Simulation summary

formula & space group & system & method & remark & energy difference ΔE with respect to the Pm arrangement having 44% dissimilar-atom pairs [meV atom⁻¹] \\
\hline
monoclinic In$_3$PAs$_2$ & Pm, #6 & ordering with Pm symmetry, 50% of pairs unlike & HISS & doubtful: it includes the strain energy of another functional's geometry & 0.831 \\